Q: What does r2SCAN meta-GGA give for monoclinic MgZn₃Ga in No. 11?
A: The small-sphere absorption in water over the 400–700 nm range is 6.3 μm²/μm³ and the small-sphere absorption in water over the 700–1350 nm range is 2.3 μm²/μm³.

Q: What does r2SCAN meta-GGA give for monoclinic Sc₂SnGe in No. 11?
A: The small-sphere absorption in water over the 400–700 nm range is 13 μm²/μm³ and the small-sphere absorption in water over the 700–1350 nm range is 7.3 μm²/μm³.

Task: estimate the r2SCAN meta-GGA result for orthorhombic HfTiSi₂ in No. 31.
Answer: small-sphere absorption in water over the 400–700 nm range 15 μm²/μm³ and small-sphere absorption in water over the 700–1350 nm range 4.9 μm²/μm³

Q: What does r2SCAN meta-GGA give for monoclinic CaYRu₂Si₄ in No. 6?
A: The small-sphere absorption in water over the 400–700 nm range is 14 μm²/μm³ and the small-sphere absorption in water over the 700–1350 nm range is 7.7 μm²/μm³.

Task: estimate the r2SCAN meta-GGA result for orthorhombic NbV₅Mo₆ in No. 71.
Answer: small-sphere absorption in water over the 400–700 nm range 10 μm²/μm³ and small-sphere absorption in water over the 700–1350 nm range 3.9 μm²/μm³

Task: estimate the r2SCAN meta-GGA result for Rh5AgIn4 in P4/mmm.
Answer: small-sphere absorption in water over the 400–700 nm range 20 μm²/μm³ and small-sphere absorption in water over the 700–1350 nm range 5.9 μm²/μm³

Q: What does r2SCAN meta-GGA give for tetragonal Ba₂ZnAl₇ in No. 115?
A: The small-sphere absorption in water over the 400–700 nm range is 10 μm²/μm³ and the small-sphere absorption in water over the 700–1350 nm range is 5.1 μm²/μm³.

Q: What does r2SCAN meta-GGA give for monoclinic Sc₆InAs₂Te₃ in No. 12?
A: The small-sphere absorption in water over the 400–700 nm range is 15 μm²/μm³ and the small-sphere absorption in water over the 700–1350 nm range is 8.6 μm²/μm³.

Q: What does r2SCAN meta-GGA give for monoclinic Zr₂AlSn in No. 11?
A: The small-sphere absorption in water over the 400–700 nm range is 15 μm²/μm³ and the small-sphere absorption in water over the 700–1350 nm range is 5.8 μm²/μm³.

Q: What does r2SCAN meta-GGA give for TiV2Mo in P4/mmm?
A: The small-sphere absorption in water over the 400–700 nm range is 11 μm²/μm³ and the small-sphere absorption in water over the 700–1350 nm range is 4.4 μm²/μm³.

Q: What does r2SCAN meta-GGA give for tetragonal V₂WFe in No. 123?
A: The small-sphere absorption in water over the 400–700 nm range is 10 μm²/μm³ and the small-sphere absorption in water over the 700–1350 nm range is 3.8 μm²/μm³.

Task: estimate the r2SCAN meta-GGA result for tetragonal LiNi₄Al₃ in No. 123.
Answer: small-sphere absorption in water over the 400–700 nm range 23 μm²/μm³ and small-sphere absorption in water over the 700–1350 nm range 6.2 μm²/μm³

Task: estimate the r2SCAN meta-GGA result for orthorhombic Rh₅AgZn₆ in No. 71.
Answer: small-sphere absorption in water over the 400–700 nm range 19 μm²/μm³ and small-sphere absorption in water over the 700–1350 nm range 6.9 μm²/μm³

Task: estimate the r2SCAN+rVV10 result for tetragonal CaSb₂P in No. 99.
Answer: small-sphere absorption in water over the 400–700 nm range 15 μm²/μm³ and small-sphere absorption in water over the 700–1350 nm range 7.2 μm²/μm³

Q: What does r2SCAN meta-GGA give for tetragonal LaNi₂Si₃ in No. 139?
A: The small-sphere absorption in water over the 400–700 nm range is 15 μm²/μm³ and the small-sphere absorption in water over the 700–1350 nm range is 7.9 μm²/μm³.

Q: What does r2SCAN meta-GGA give for hexagonal NdPdZn in No. 189?
A: The small-sphere absorption in water over the 400–700 nm range is 21 μm²/μm³ and the small-sphere absorption in water over the 700–1350 nm range is 5.8 μm²/μm³.

Task: estimate the r2SCAN meta-GGA result for orthorhombic Nb₁₄S₅ in No. 62.
Answer: small-sphere absorption in water over the 400–700 nm range 11 μm²/μm³ and small-sphere absorption in water over the 700–1350 nm range 3.6 μm²/μm³

Q: What does r2SCAN meta-GGA give for tetragonal LaAg₁₂ in No. 139?
A: The small-sphere absorption in water over the 400–700 nm range is 34 μm²/μm³ and the small-sphere absorption in water over the 700–1350 nm range is 2.6 μm²/μm³.

Task: estimate the r2SCAN+rVV10 result for trigonal Cs₃AgPb₂Br₉ in No. 164.
Answer: small-sphere absorption in water over the 400–700 nm range 3.1 μm²/μm³ and small-sphere absorption in water over the 700–1350 nm range 9.4 μm²/μm³

Q: What does r2SCAN meta-GGA give for Ti3GaC2 in P63/mmc?
A: The small-sphere absorption in water over the 400–700 nm range is 13 μm²/μm³ and the small-sphere absorption in water over the 700–1350 nm range is 5.5 μm²/μm³.

Task: estimate the r2SCAN meta-GGA result for monoclinic Ag₅Zn₂ in No. 15.
Answer: small-sphere absorption in water over the 400–700 nm range 20 μm²/μm³ and small-sphere absorption in water over the 700–1350 nm range 1.2 μm²/μm³

Task: estimate the r2SCAN+rVV10 result for orthorhombic SrIn₂As in No. 38.
Answer: small-sphere absorption in water over the 400–700 nm range 17 μm²/μm³ and small-sphere absorption in water over the 700–1350 nm range 6.5 μm²/μm³

Task: estimate the r2SCAN meta-GGA result for Sr2Zn4GaSn3 in P-4m2.
Answer: small-sphere absorption in water over the 400–700 nm range 11 μm²/μm³ and small-sphere absorption in water over the 700–1350 nm range 6.4 μm²/μm³

Task: estimate the r2SCAN meta-GGA result for CaMgPd2Al2 in P-3m1.
Answer: small-sphere absorption in water over the 400–700 nm range 31 μm²/μm³ and small-sphere absorption in water over the 700–1350 nm range 3.2 μm²/μm³

Q: What does r2SCAN meta-GGA give for orthorhombic Ta₆WRu₅ in No. 71?
A: The small-sphere absorption in water over the 400–700 nm range is 8.0 μm²/μm³ and the small-sphere absorption in water over the 700–1350 nm range is 5.0 μm²/μm³.

Task: estimate the r2SCAN meta-GGA result for monoclinic BiMo₂S₂ in No. 11.
Answer: small-sphere absorption in water over the 400–700 nm range 7.1 μm²/μm³ and small-sphere absorption in water over the 700–1350 nm range 4.2 μm²/μm³

Q: What does r2SCAN meta-GGA give for orthorhombic Tb₂ReC₂ in No. 62?
A: The small-sphere absorption in water over the 400–700 nm range is 16 μm²/μm³ and the small-sphere absorption in water over the 700–1350 nm range is 6.6 μm²/μm³.

Q: What does r2SCAN meta-GGA give for LaFeAl5 in P4/mmm?
A: The small-sphere absorption in water over the 400–700 nm range is 13 μm²/μm³ and the small-sphere absorption in water over the 700–1350 nm range is 4.2 μm²/μm³.

Task: estimate the r2SCAN meta-GGA result for cubic LiBa₂OsO₆ in No. 225.
Answer: small-sphere absorption in water over the 400–700 nm range 8.0 μm²/μm³ and small-sphere absorption in water over the 700–1350 nm range 0.19 μm²/μm³

Task: estimate the r2SCAN meta-GGA result for trigonal V₄Pt₂CN in No. 164.
Answer: small-sphere absorption in water over the 400–700 nm range 12 μm²/μm³ and small-sphere absorption in water over the 700–1350 nm range 3.8 μm²/μm³

Task: estimate the r2SCAN+rVV10 result for monoclinic Rb₂Po₅ in No. 12.
Answer: small-sphere absorption in water over the 400–700 nm range 20 μm²/μm³ and small-sphere absorption in water over the 700–1350 nm range 5.4 μm²/μm³

Task: estimate the r2SCAN meta-GGA result for orthorhombic BaNiSn in No. 62.
Answer: small-sphere absorption in water over the 400–700 nm range 24 μm²/μm³ and small-sphere absorption in water over the 700–1350 nm range 9.1 μm²/μm³